We ran r2SCAN+rVV10 with HSE06 band edges on a ZrS2/MoSeS van der Waals heterostructure and found that its CBO (ZrS2 relative to MoSeS) is -0.634 eV.

When a WTe2/HfSSe van der Waals heterostructure is calculated with r2SCAN+rVV10 with HSE06 band edges (remark: unreliable, as it has next to no gap), the CBO (WTe2 relative to HfSSe) is 1.10 eV.

When a WSeTe/WSSe van der Waals heterostructure is calculated with r2SCAN+rVV10 with HSE06 band edges, the CBO (WSeTe relative to WSSe) is 0.138 eV.

We ran r2SCAN+rVV10 with HSE06 band edges on a MoSTe/HfSeS van der Waals heterostructure (remark: unreliable, as it has next to no gap) and found that its CBO (MoSTe relative to HfSeS) is 1.32 eV.

We ran r2SCAN+rVV10 with HSE06 band edges on LaOCl on SiH and found that its CBO (LaOCl relative to SiH) is 0.490 eV.

We ran r2SCAN+rVV10 with HSE06 band edges on a PtTeS/HfSe2 van der Waals heterostructure and found that its CBO (PtTeS relative to HfSe2) is -0.443 eV.

When Mo0.75W0.25Te2 on WTe2 is calculated with r2SCAN+rVV10 with HSE06 band edges, the CBO (Mo0.75W0.25Te2 relative to WTe2) is -0.0513 eV.

We ran r2SCAN+rVV10 with HSE06 band edges on a LaOCl/ZrS3 van der Waals heterostructure and found that its CBO (LaOCl relative to ZrS3) is 2.46 eV.

We ran r2SCAN+rVV10 with HSE06 band edges on a MoxW1−xSe2 (x = 0.25)/HfSSe van der Waals heterostructure and found that its CBO (Mo0.25W0.75Se2 relative to HfSSe) is 1.14 eV.

When ZrNCl on SnS is calculated with r2SCAN+rVV10 with HSE06 band edges (remark: unreliable, as it has next to no gap), the CBO (ZrNCl relative to SnS) is -1.58 eV.

When a HfSSe/MoTeSe van der Waals heterostructure is calculated with r2SCAN+rVV10 with HSE06 band edges, the CBO (HfSSe relative to MoTeSe) is -0.585 eV.

We ran r2SCAN+rVV10 with HSE06 band edges on a PtS2/MoSSe van der Waals heterostructure and found that its CBO (PtS2 relative to MoSSe) is -0.557 eV.